* NaGe(CO3)(PO4) (P21/m): DFT-r2SCAN average QTAIM atomic volume of Na 9.8 Å3, average QTAIM atomic volume of Ge 6.0 Å3, average QTAIM atomic volume of C 3.2 Å3, average QTAIM atomic volume of P 2.7 Å3, average QTAIM atomic volume of O 15.6 Å3
* S₆SrY₄ (Cmcm, No. 63): DFT-r2SCAN 4d-projected local density of states at the Fermi level per eV per strontium atom 0.066, 4d-projected local density of states at the Fermi level per eV per yttrium atom 0.64, 3p-projected local density of states at the Fermi level per eV per sulfur atom 0.060